Simulation summary

SnGeN₂ (P6₃/mmc)
functional: PET-OMat-S (machine-learned potential)
polycrystalline shear modulus in the Voigt-Reuss-Hill approximation: 105.0 GPa
Hill Young's modulus EH: 246.9 GPa
elastic tensor component C11: 223.8 GPa
elastic tensor component C12: 64.26 GPa
elastic tensor component C13: 41.68 GPa
elastic tensor component C33: 433.7 GPa

KSr2NSe (P4/mmm)
functional: PET-OMAD-S (machine-learned potential)
polycrystalline shear modulus in the Voigt-Reuss-Hill approximation: 31.86 GPa
Hill Young's modulus EH: 74.59 GPa
elastic tensor component C11: 109.5 GPa
elastic tensor component C12: 15.34 GPa
elastic tensor component C13: 2.80 GPa
elastic tensor component C33: 83.90 GPa

Au₂Cu₂In (C2/m)
functional: SevenNet-l3i5 (machine-learned potential)
polycrystalline shear modulus in the Voigt-Reuss-Hill approximation: 12.94 GPa
Hill Young's modulus EH: 37.25 GPa
isotropic Poisson ratio (VRH): 0.439
longitudinal wave velocity of the polycrystalline aggregate: 3.053 km s⁻¹
aggregate shear-wave velocity VS: 1.005 km s⁻¹
Debye temperature from elastic constants: 133.8 K

NaAgPbCdCl₆ (R3)
functional: PBEsol
polycrystalline shear modulus in the Voigt-Reuss-Hill approximation: 8.42 GPa
Hill Young's modulus EH: 23.36 GPa
elastic tensor component C11: 47.72 GPa
elastic tensor component C12: 31.60 GPa
elastic tensor component C13: 28.10 GPa
elastic tensor component C33: 41.13 GPa

CsAgBr₂ (P4/mmm)
functional: PBEsol
polycrystalline shear modulus in the Voigt-Reuss-Hill approximation: 7.02 GPa
Hill Young's modulus EH: 18.94 GPa
highest Gamma-point phonon wavenumber of the calculated cell: 155.5 cm-1
isotropic Poisson ratio (VRH): 0.349

Y3InS6 (R3)
functional: MACE-MPA-0 (machine-learned potential)
polycrystalline shear modulus in the Voigt-Reuss-Hill approximation: 22.94 GPa
Hill Young's modulus EH: 61.75 GPa
elastic tensor component C11: 101.1 GPa
elastic tensor component C12: 60.40 GPa
elastic tensor component C13: 47.35 GPa
elastic tensor component C33: 92.20 GPa

cubic ruthenium diselenide
functional: r²SCAN
polycrystalline shear modulus in the Voigt-Reuss-Hill approximation: 103.2 GPa
Hill Young's modulus EH: 251.8 GPa
elastic tensor component C11: 335.2 GPa
elastic tensor component C12: 56.97 GPa
elastic tensor component C44: 84.42 GPa
isotropic Poisson ratio (VRH): 0.220

CaZrGa (P4/nmm)
functional: PET-MAD-S 1.6 (machine-learned potential)
polycrystalline shear modulus in the Voigt-Reuss-Hill approximation: 25.77 GPa
Hill Young's modulus EH: 66.36 GPa
elastic tensor component C11: 85.06 GPa
elastic tensor component C12: 26.05 GPa
elastic tensor component C13: 42.19 GPa
elastic tensor component C33: 78.69 GPa

Ga₂AlP₂As (Imm2)
functional: PET-OMat-S (machine-learned potential)
polycrystalline shear modulus in the Voigt-Reuss-Hill approximation: 45.22 GPa
Hill Young's modulus EH: 112.2 GPa
isotropic Poisson ratio (VRH): 0.241
Vickers hardness HV from an empirical formula: 6.829 GPa
longitudinal wave velocity of the polycrystalline aggregate: 5.858 km s⁻¹
aggregate shear-wave velocity VS: 3.423 km s⁻¹

BaPt₂In (R3̄m)
functional: PET-OMat-S (machine-learned potential)
polycrystalline shear modulus in the Voigt-Reuss-Hill approximation: 21.87 GPa
Hill Young's modulus EH: 56.90 GPa
elastic tensor component C11: 101.4 GPa
elastic tensor component C12: 54.44 GPa
elastic tensor component C13: 17.95 GPa
elastic tensor component C33: 67.69 GPa

gadolinium pyrosilicate (C2/m)
functional: MACE-MPA-0 (machine-learned potential)
polycrystalline shear modulus in the Voigt-Reuss-Hill approximation: 54.26 GPa
Hill Young's modulus EH: 143.4 GPa
isotropic Poisson ratio (VRH): 0.321
longitudinal wave velocity of the polycrystalline aggregate: 6.246 km s⁻¹
aggregate shear-wave velocity VS: 3.206 km s⁻¹
Debye temperature from elastic constants: 445.7 K

Ga4PAs2Sb (R3m)
functional: GFN1-xTB (tight binding)
polycrystalline shear modulus in the Voigt-Reuss-Hill approximation: 23.57 GPa
Hill Young's modulus EH: 62.41 GPa
elastic tensor component C11: 91.02 GPa
elastic tensor component C12: 49.46 GPa
elastic tensor component C13: 33.89 GPa
elastic tensor component C33: 114.4 GPa

ScInNb₂O₈ (P2)
functional: r²SCAN
polycrystalline shear modulus in the Voigt-Reuss-Hill approximation: 68.38 GPa
Hill Young's modulus EH: 182.1 GPa
highest Gamma-point phonon wavenumber of the calculated cell: 813.8 cm-1
enthalpy of mixing ΔH_mix from the P2/c end members InNbO₄ and ScNbO₄: 3.613 meV/atom
isotropic Poisson ratio (VRH): 0.331
longitudinal wave velocity of the polycrystalline aggregate: 7.019 km s⁻¹

Ta₄ZnGeC₂ (P6̄m2)
functional: PET-OMAD-S (machine-learned potential)
polycrystalline shear modulus in the Voigt-Reuss-Hill approximation: 91.40 GPa
Hill Young's modulus EH: 235.2 GPa
elastic tensor component C11: 287.0 GPa
elastic tensor component C12: 121.2 GPa
elastic tensor component C13: 143.2 GPa
elastic tensor component C33: 262.8 GPa

Mo₃Rh₂Co (P6̄m2)
functional: MACE-MPA-0 (machine-learned potential)
polycrystalline shear modulus in the Voigt-Reuss-Hill approximation: 92.87 GPa
Hill Young's modulus EH: 248.9 GPa
elastic tensor component C11: 406.2 GPa
elastic tensor component C12: 234.2 GPa
elastic tensor component C13: 160.0 GPa
elastic tensor component C33: 416.1 GPa

Cd₃Hg₃S₂Se₄ (P3m1)
functional: PET-OMat-S (machine-learned potential)
polycrystalline shear modulus in the Voigt-Reuss-Hill approximation: 15.05 GPa
Hill Young's modulus EH: 40.66 GPa
elastic tensor component C11: 66.36 GPa
elastic tensor component C12: 38.37 GPa
elastic tensor component C13: 30.66 GPa
elastic tensor component C33: 75.70 GPa